Computed values

compound, symmetry, system, theory, remark, result
CuAgSi, P6₃/mmc, -, r2SCAN meta-GGA, -, net magnetization 0.00 μB/atom
RaNbO₃(1 1 0) surface, Pm3̄m, -, r2SCAN meta-GGA, -, surface energy γ 1.34 J m-2
WReSi₂, P6̄m2, gap: HSE06, an index that was given by hand, with an index that was given by hand, "mask ΔBF between two pitches 6.1 nm; film thickness required to reach an optical density of 3 at 193 nm 46 nm; contrast of the reticle's dense line/space pattern 97.9 %; n (film, λ = 193 nm) 2.82; optical constant k of the film at 193 nm 2.20"
ternary skutterudite Ge3Ir2Se3, R-3, "wavelength: 470, thickness: 500, diameter: 20, bias: 1.2, gap: HSE06, bands: semilocal", "a photodiode's simulation (drift-diffusion, with HSE06's gap and AMSET on r²SCAN's bands)", -, photodiode cut-off frequency 27.21 GHz; quantum efficiency at a wavelength of 470 nm 100 %; product of 3 dB bandwidth and QE 27.18 GHz; saturation photocurrent density 8276.8 A/cm²